Computed values

a tunnelling model on r²SCAN (VASP, relaxed) run on P for Si in plane 1 (site 1, with 2 Ge and 2 Si as neighbours) at a contact of amorphous Ti0.50(Si,Ge)0.50 on Si0.5Ge0.5, sample 11 finished: log10 of the contact resistivity in Ω cm² = -9.17
a tunnelling model on r²SCAN (VASP, relaxed) run on Sb for Si in plane 2 (site 1, with 4 Si as neighbours) at a contact of amorphous Ti0.62Si0.38 on Si, sample 2 finished: log10 of the contact resistivity in Ω cm² = -9.27
a tunnelling model on r²SCAN (VASP, unrelaxed) run on selenium impurity replacing germanium at site 1, surrounded by 5 Ti and 1 Ge, inside the amorphous Ti0.50(Si,Ge)0.50 film contacting Si0.5Ge0.5 (wide sample 3) finished: log10 of the contact resistivity in Ω cm² = -9.02
a tunnelling model on r²SCAN (VASP, relaxed) run on As for Si in plane 1 (site 1, with 2 Ti and 3 Si as neighbours) at a contact of amorphous Ti0.50Si0.50 on Si, wide sample 1 finished: log10 of the contact resistivity in Ω cm² = -9.33
a tunnelling model on r²SCAN (VASP, relaxed, spin orbit: False) run on Sb for Ge in plane 3 (site 3, with 2 Ge and 2 Si as neighbours) at a contact of amorphous Ti0.50(Si,Ge)0.50 on Si0.5Ge0.5, sample 9 finished: log10 of the contact resistivity in Ω cm² = -9.42
a tunnelling model on HSE06 + SOC run on Si-site Ga at the junction of amorphous Ti0.50(Si,Ge)0.50 with Si0.5Ge0.5 (wide sample no. 6, plane 2, site no. 3, local environment: 2 Ge, 2 Si) finished: log10 of the contact resistivity in Ω cm² = -9.15
a tunnelling model on HSE06 + SOC run on amorphous Ti0.50(Si,Ge)0.50 contact to Si0.5Ge0.5 with In replacing Ge in the film (wide sample 4, site 11, neighbouring atoms 4 Ti, 2 Ge and 1 Si) finished: log10 of the contact resistivity in Ω cm² = -8.82
a tunnelling model on HSE06 + SOC run on Se substituting for Si in atomic layer 1 of the interface between amorphous Ti0.50Si0.50 and Si (site 3, coordinated by 4 Ti and 2 Si, sample 14) finished: log10 of the contact resistivity in Ω cm² = -9.18
a tunnelling model on HSE06 (our DFT code, unrelaxed) run on P-doped a-Ti0.50Si0.50/Si contact (wide-cell sample 1, dopant on Si site 1 in plane 3, with 4 Si neighbors) finished: log10 of the contact resistivity in Ω cm² = -9.42
a tunnelling model on r²SCAN (VASP, relaxed, cells: 2, spin orbit: False) run on Sn substituting for Si in plane 4 (site 1, 4 Si neighbors) at the a-Zr0.50Si0.50/Si interface, sample 2 finished: log10 of the contact resistivity in Ω cm² = -9.14
a tunnelling model on r²SCAN (our DFT code, on VASP's structure) run on B-for-Ge substitution at site 3 in plane 1 of the a-Ti0.33(Si,Ge)0.67-on-Si0.5Ge0.5 contact (coordination 1 Ti + 2 Ge + 1 Si, sample 2) finished: log10 of the contact resistivity in Ω cm² = -9.05
a tunnelling model on HSE06 (our DFT code, unrelaxed) run on Al substituting for Si in plane 2 (site 1, 4 Si neighbors) at the a-Ti0.50Si0.50/Si interface, sample 14 finished: log10 of the contact resistivity in Ω cm² = -8.73